Computed values

r²SCAN ΔSCF on r²SCAN+rVV10 geometries predicts that a Mo atom (in F6Mo; bonded to 6 F, and to O of the surface) of reacted MoF6 (turned into F6MoO (with O from the slab, on Ga)) on OH/H₂O-terminated GaN(0001) (3:1, one adsorbate on each top Ga atom) (coverage = 0.95/nm2) (remark: not checked against measurements; the slab has an unscreened polarization field; the surface is metastable, as it has a lower form; other products may be lower; less sure for a transition metal in a compound) has an initial-state part of the Mo 3d5/2 shift (relative to Mo bonded to 6 F in gaseous MoF6) of -2.41 eV.

r²SCAN ΔSCF on r²SCAN+rVV10 geometries gives a Mo atom (bonded to 6 C, and to 2 Cu of the surface) of intact adsorbed Mo(CO)6 on Cu₂O(111) (clean surface) (coverage = 0.81/nm2) (remark: not checked against measurements; another termination may be more stable; the surface is metastable, as it has a lower form; partly dissociated, with a bond stretched by over 18%; includes a rearrangement of the slab; a bond of the surface opens; less sure for a transition metal in a compound) an initial-state part of the Mo 3d5/2 shift (relative to Mo bonded to 6 C in gaseous hexacarbonylmolybdenum) of 0.73 eV.

r²SCAN ΔSCF on r²SCAN+rVV10 geometries gives a Mo atom (in ClMoO2; bonded to 2 O and Cl, and to 2 O of the surface) of reacted MoO2Cl2 (split into ClMoO2 (on Ga and O) and Cl (on Ga)) on clean β-Ga₂O₃(010) surface (coverage = 0.73/nm2) (remark: not checked against measurements; the surface is metastable, as it has a lower form; other products may be lower; less sure for a transition metal in a compound) an initial-state part of the Mo 3d5/2 shift (relative to Mo bonded to 2 O and 2 Cl in gaseous MoO2Cl2) of 0.43 eV.